r2SCAN+U predicts that BaMn2O(PO4)2 [C2] (at 300 K) has a lattice thermal conductivity of 2.7 W/(m K), an isotopically pure lattice thermal conductivity of 2.7 W/(m K), a lattice thermal conductivity in 100 nm grains of 2.2 W/(m K), a lattice thermal diffusivity of 1.3 mm²/s, an isochoric heat capacity of 2.12 MJ/(m³ K) and a heat capacity weighted anharmonic linewidth percent of frequency of 2.3.

HSE06+SOC predicts that holes in Zn2InTaN4 [Pmn21] has a highest power factor over relaxation time (300 K) of 7.8 ×10¹⁰ W/(m K² s), a highest power factor over relaxation time (600 K) of 16 ×10¹⁰ W/(m K² s) and a highest power factor over relaxation time (900 K) of 23 ×10¹⁰ W/(m K² s).

r2SCAN+U predicts that TiMnCaSrO6 [Pma2, #28] (remark: has imaginary modes; without LO-TO splitting) has a top optical phonon of 861 cm-1.

r2SCAN gives RuSrO3 [R-3c, #167] an energy of formation of -2.05 eV/atom.